Simulation summary

Ti2AlN in P63/mmc, Rh substituting for Al, 12.5% Rh by optB88-vdW -> DOS within ~0.4 eV of EF 0.486 states/eV per atom
Ca4GeSe5 in I4, neutral H interstitial, 30-atom cell, from the pure elements by SevenNet-l3i5 (machine-learned potential) -> ΔEf 0.5 eV
CaZnSO in Pmm2 by WC -> effective mass of electrons 0.35 m₀
C3MoNTi3 in No. 160, C-site O (site 1 of 3), 1 out of 12 by DFT-PBEsol -> DOS within ~0.4 eV of EF 0.331 states/eV per atom
Ti4Ni7AgAl4 in P-43m by DFT-r2SCAN -> DOS within ~0.4 eV of EF 0.701 states/eV per atom
CaSSeSr in No. 160, neutral S monovacancy, 28-atom supercell, referenced to the pure elements by DFT-HSE06 -> ΔEf 5.1 eV
GaMn2Zn in No. 225, (110) slab, thickness t = 4.1 Å by DFT-r2SCAN -> specific surface energy 1.2 J m-2
Cd4SSe2Te in No. 38 by DFT-HSE06 -> calculated energy gap 1.1 eV
β-bismuth tetratitanate, Ti-site vanadium (site 2 of 2), 1 out of 8 by MS-PBEl -> net spin magnetic moment per cell 0.999 μ_B, largest atomic spin magnetic moment 0.911 μ_B
Ge5S3Se3 in No. 8 by DFT-PBEsol -> formation enthalpy -0.3 eV/atom
AgSc4Zr in No. 123, (110) slab, thickness t = 9.0 Å by DFT-r2SCAN -> calculated energy gap 0.0 eV
CoGe2Ni in No. 31, (010) slab, thickness t = 5.3 Å by DFT-r2SCAN -> WF 4.7 eV
Ca2CrO7P in No. 8, neutral O monovacancy (site 2 of 5), 33-atom supercell, referenced to the pure elements by DFT-HSE06 (remark: doubtful: it includes the strain energy of another functional's geometry) -> ΔEf 4.5 eV
Cu4Pt3 in No. 12, (100) slab, thickness t = 10.4 Å by DFT-HSE06 -> DOS within ~0.2 eV of EF 0.352 states/eV per atom
CrMn2Ni in P4/mmm by DFT-PBEsol (remark: doubtful) -> vL (polycrystal) 5.909 km s⁻¹, speed of sound (shear waves, polycrystal) 3.131 km s⁻¹, Debye temperature from elastic constants 463.8 K
ordered InAs0.4Sb0.6 in No. 166, (11-20) slab, thickness t = 6.1 Å by DFT-HSE06 -> calculated energy gap 0.0 eV [observed: bulk InAs0.4Sb0.6 (alloy, F-43m): optical gap = 0.1 eV (298 K, approximate composition of gap minimum; may be raised by Moss-Burstein shift, optical absorption)]
CaCl4Zn in No. 88 by DFT-PBEsol -> atomic volume 23 Å³ per atom
Cl6LiPbRb in No. 149 by DFT-HSE06 -> calculated lowest direct band-gap energy E_dir 3.110 eV
Ge3SeSn2Te4 in No. 160 by DFT-PBEsol -> minimum optical phonon frequency ω_min at the Γ point (imaginary modes negative) 38.49 1/cm
AgPd2Sn4 in No. 166, (10-11) slab, thickness t = 11.2 Å by HISS -> DOS within ~0.2 eV of EF 0.270 states/eV per atom
As4Ga5N in No. 44 by DFT-HSE06 (remark: doubtful: it includes the strain energy of another functional's geometry) -> formation enthalpy -0.3 eV/atom
LaSSeY in No. 160, (11-20) slab, thickness t = 16.1 Å by rVV10 -> DOS within ~0.2 eV of EF 0.679 states/eV per atom
Al2C2TaTi3 in No. 156, (11-20) slab, thickness t = 4.6 Å by DFT-PBEsol -> DOS within ~0.2 eV of EF 0.757 states/eV per atom
Cu2I3 in Cc, (010) surface, 12.3 Å film by DFT-r2SCAN -> specific surface energy 0.1 J m-2